First-principles data

r2SCAN+rVV10 run on initially unpassivated copper (111) surface with bromine adsorbed to an areal density of 18.2 atoms/nm², reaction 1/2 Br2(g) → Br(surface), 0.66 nm² cell (remark: this method missed its lab check; a rebuilt layer, which a real surface needn't reach) finished: mean reaction energy between zero coverage and this coverage = -1.17 eV, interval-averaged reaction energy (coverage from 13.7/nm² to the current coverage) = -0.54 eV